formula  space group  case  theory  result
alpha-MoNiO<sub>4</sub>  C2/m, No. 12  Pt dopant on a Ni site (site 2 of 2), 1-in-4 replacement  r2SCAN meta-GGA  unit cell dimension a 10.15 Å; unit-cell edge length b 8.571 Å; lattice parameter c 8.184 Å; doped-site bond distance d<sub>avg</sub>, averaged over the 6 nearest neighbours 2.217 Å; volumetric strain based on volume per atom 6.995 %
VTaGe  P-62m, No. 189  Ti dopant on a vanadium site, 1-in-9 replacement  r2SCAN meta-GGA  unit cell dimension a 6.809 Å; lattice parameter c 3.467 Å; doped-site bond distance d<sub>avg</sub>, averaged over the 12 nearest neighbours 2.826 Å; volumetric strain based on volume per atom 0.685 %
Pd<sub>5</sub>Sc<sub>4</sub>Y  P4/mmm, No. 123  -  r2SCAN meta-GGA  unit cell dimension a 3.344 Å; lattice parameter c 16.60 Å
Al<sub>4</sub>In<sub>2</sub>N<sub>3</sub>P<sub>3</sub>  Cm, No. 8  Se dopant on a P site (next to 2 Al and 2 In), Se doping level: 8.33%  r2SCAN meta-GGA  unit cell dimension a 18.56 Å; unit-cell edge length b 3.546 Å; lattice parameter c 6.089 Å; doped-site bond distance d<sub>avg</sub>, averaged over the 4 nearest neighbours 2.483 Å; volumetric strain based on volume per atom 0.816 %
Ru<sub>6</sub>Ti<sub>5</sub>As  -  (001) surface slab, with a thickness of about 13 Å, orientation given in the ordered crystal's own axes  DFT (PBEsol)  unit cell dimension a 4.286 Å; unit-cell edge length b 6.061 Å; mean nearest-neighbour (NN) spacing 2.563 Å; distance between the outermost atomic planes 10.92 Å
Au9CuIn2  P4/mmm  Ni substituting for Au (site 3 of 4), 1 in 18  r2SCAN meta-GGA  unit cell dimension a 4.102 Å; lattice parameter c 12.36 Å; doped-site bond distance d<sub>avg</sub>, averaged over the 12 nearest neighbours 2.883 Å; volumetric strain based on volume per atom -1.751 %
Al<sub>2</sub>RaTe<sub>4</sub>  I422, No. 97  K dopant on a Ra site, 1-in-4 replacement  r2SCAN meta-GGA  unit cell dimension a 8.827 Å; lattice parameter c 6.715 Å; doped-site bond distance d<sub>avg</sub>, averaged over the 8 nearest neighbours 3.697 Å; volumetric strain based on volume per atom -0.715 %
Ru2NiB2  P4/mbm  Cu substituting for Ru, 1 in 16  r2SCAN meta-GGA  unit cell dimension a 5.367 Å; lattice parameter c 3.334 Å; doped-site bond distance d<sub>avg</sub>, averaged over the 15 nearest neighbours 2.535 Å; volumetric strain based on volume per atom -0.299 %
gamma-WO<sub>3</sub>  -  Zr dopant on a W site (site 2 of 2), 1-in-8 replacement  r2SCAN meta-GGA  unit cell dimension a 7.739 Å; unit-cell edge length b 7.680 Å; lattice parameter c 10.93 Å; doped-site bond distance d<sub>avg</sub>, averaged over the 6 nearest neighbours 2.057 Å
Ni<sub>2</sub>Fe  -  (001) surface slab, ≈9-Å-thick layer  DFT (PBEsol)  unit cell dimension a 3.493 Å; unit-cell edge length b 10.48 Å; mean nearest-neighbour (NN) spacing 2.419 Å; distance between the outermost atomic planes 6.976 Å
RbCaCl3  R3c  -  r2SCAN meta-GGA  unit cell dimension a 7.603 Å; lattice parameter c 18.18 Å
antifluorite Mg<sub>2</sub>C  -  Pd dopant on a Mg site, Pd doping level: 3.85%  r2SCAN meta-GGA  unit cell dimension a 5.424 Å; doped-site bond distance d<sub>avg</sub>, averaged over the 4 nearest neighbours 2.466 Å; volumetric strain based on volume per atom 0.110 %